First-principles data

Task: estimate the DFT-PBEsol result for the (101) surface plane of Co₂SmB₂ (#139) (6.6 Å slab).
Answer: mean distance to the nearest neighbour 2.107 Å, distance between the film's outermost nuclei 5.294 Å and shortest distance between two atoms 1.882 Å

Task: estimate the DFT-PBEsol result for Cr₈N (#136) (remark: doubtful: the cells may be in different spin or electronic states, so their differences needn't come from the stated change).
Answer: density of states within about 0.4 eV of the Fermi level 0.984 states/eV per atom

Task: estimate the PET-OMAD-S (machine-learned potential) result for a neutral Y_Pt center (5-fold site) in CuPt₃Y₂Ge₄ (#115) (pure-element reservoirs, 30-atom supercell).
Answer: defect formation energy 2.7 eV

Q: What does DFT-PBEsol give for a neutral V_In center (site 2 of 2) in In₂MgGeO₆ (#146) (pure-element reservoirs, 40-atom supercell)?
A: The defect formation energy is 8.6 eV.

Task: estimate the DFT (LDA) result for a neutral O interstitial in Mg7Au (Fm-3m) (64-atom cell, Au-rich) (remark: doubtful).
Answer: defect formation energy -5.4 eV

Task: estimate the DFT (r2SCAN) result for a neutral Pt-on-Ge antisite (4-fold site) in Ca2Cu4PtGe3 (P-4m2) (30-atom cell, from the pure elements).
Answer: defect formation energy -0.4 eV

Q: What does HISS give for ScRh3B (Pm-3m)?
A: The density of states within about 0.4 eV of the Fermi level is 0.373 states/eV per atom.

Q: What does DFT (r2SCAN) give for a neutral V_Ag center in InAgMg₃ (#221) (calculated in a cell of 30 atoms)?
A: The density of states within about 0.4 eV of the Fermi level is 0.318 states/eV per atom.

Task: estimate the hybrid DFT (HSE06) result for a Zn_Li center in MoLiRbO₄ (#9) (on 1 of 4 sublattice sites).
Answer: calculated widest gap near the Fermi level 3.831 eV, calculated gap between filled and empty levels 1.540 eV, net spin moment of the cell 1 μB and largest spin moment on one atom 0.476 μB

Q: What does MACE-MPA-0 (machine-learned potential) give for Mg2Sc3Ag (P4/mmm)?
A: The elastic constant C44 is 45.60 GPa, the Poisson's ratio (Hill average) is 0.273, the longitudinal speed of sound in a polycrystal is 5.104 km/s, the transverse speed of sound in a polycrystal is 2.850 km/s and the elastic Debye temperature is 336.3 K.

Task: estimate the hybrid DFT (HSE06) result for the (101̄0) surface plane of In₂CuNi₂ (#164) (14.3 Å slab) (remark: doubtful: it includes the strain energy of another functional's geometry).
Answer: surface energy 1.5 J/m²

Q: What does PET-MAD-S 1.6 (machine-learned potential) give for Zr2BTe (P63/mmc)?
A: The energy of formation is -1.0 eV per atom.

Q: What does hybrid DFT (HSE06) give for a neutral V_Sn center in Sn₂RhHf₆ (#189) (calculated in a cell of 27 atoms)?
A: The density of states within about 0.4 eV of the Fermi level is 0.612 states/eV per atom.

Task: estimate the DFT-PBEsol result for a Ga_Al center (8-fold site) in Al₃Pd₅ (#55) (on 1 of 12 sublattice sites).
Answer: density of states within about 0.4 eV of the Fermi level 0.329 states/eV per atom

Q: What does PET-OMat-S (machine-learned potential) give for Fe₄Co₈SiGe₃ (#221)?
A: The bulk modulus is 165 GPa.

Task: estimate the DFT (r2SCAN) result for the (100) surface plane of NiCeSb₂ (#129) (13.0 Å slab) (remark: doubtful: it includes the strain energy of another functional's geometry).
Answer: surface energy 1.0 J/m²

Q: What does DFT (LDA) give for the (001) surface plane of CrSi (#129) (10.3 Å slab)?
A: The net moment is 0.5 μB per atom.

Q: What does HISS give for the (112̄0) surface plane of Sn₂AuSb (#166) (4.2 Å slab)?
A: The density of states within about 0.2 eV of the Fermi level is 0.379 states/eV per atom.

Task: estimate the DFT-PBEsol result for PtCs₂IClBr₂ (#6).
Answer: shear modulus (Hill average) 5.74 GPa, Young's modulus (Hill average) 14.31 GPa, highest zone-centre vibration of the computed cell 307.1 cm⁻¹, energy of mixing from Cs2PtCl2Br2 and Cs2PtI2Br2 in the Pmm2 structure 1.198 meV/atom, Poisson's ratio (Hill average) 0.247 and longitudinal speed of sound in a polycrystal 1.934 km/s

Q: What does BEEF-vdW give for the (110) surface plane of NiCo₂Fe (#99) (7.0 Å slab)?
A: The density of states within about 0.2 eV of the Fermi level is 1.077 states/eV per atom, the spin polarisation near the Fermi level is -70.55 % and the largest spin moment on one atom is 2.901 μB.

Q: What does DFT (LDA) give for the (100) surface plane of Rh₂MgCa₂ (#127) (6.9 Å slab) (remark: doubtful: it includes the strain energy of another functional's geometry)?
A: The surface energy is 1.3 J/m².

Task: estimate the TASK result for a 2D form of Nb₃SBr₇ (#156) (2-layer slab).
Answer: calculated smallest direct gap 0.283 eV

Task: estimate the optPBE-vdW result for a neutral Cu vacancy in YCuSi (P4/nmm) (24-atom cell, from the pure elements) (remark: doubtful: it includes the strain energy of another functional's geometry).
Answer: defect formation energy 0.9 eV

Q: What does PBEsol+DMFT give for CoCr₂B₂ (#127)?
A: The largest lasting moment of a d shell in the paramagnet is 0.544 μB, the largest instantaneous moment of a d shell is 1.951 μB and the mass enhancement of the quasiparticles is 1.729.